Simulation summary

We ran PBEsol on the chromium silicide Cr$_5$Si$_3$ in I4/mcm and found that its formation energy is -0.36 eV per atom. In the lab, it shows a formation enthalpy of -64 kcal/mol (298 K).
We ran r2SCAN+U on the barium cobalt gallium oxide Ba$_{16}$Co$_{15}$GaO$_{48}$ in P$\bar{1}$ and found that its volume is 13.4 Å³ per atom.
When the magnesium niobium oxide Mg$_5$Nb$_4$O$_{15}$ in P$\bar{3}$c1 is calculated with HSE06, the calculated least direct gap is 3.88 eV and the calculated band gap with spin-orbit coupling is 3.81 eV.
We ran r2SCAN+rVV10 on AgAsS in Pnma and found that its elongation of the equilibrium shape is 1.11, its flatness of the equilibrium shape is 1.041, its share of the equilibrium shape on its main form of face is 23 %, its mean surface energy of the equilibrium shape is 0.50 J/m² and its formation energy of a 5 nm particle is -0.007 eV per atom.
When ZnAlBS$_4$ in I$\bar{4}$ is calculated with r2SCAN, the bulk modulus is 69 GPa.
We ran r2SCAN on monoclinic sodium antimony disulfide in C2/c and found that its formation energy is -0.81 eV per atom.
We ran r2SCAN on the (1 1 $\bar{3}$) surface plane of Mg$_2$Al$_7$ intermetallic in C2/m and found that its work function is 3.89 eV.
We ran r2SCAN on Mn$_2$Pt$_5$Zn intermetallic in Pbam and found that its largest atomic moment is 4.05 μB, its magnetisation is 0.88 T, its size of the spin polarisation at Fermi level is 19 % and its lead of parallel spins over the best other order is 15 meV per magnetic atom.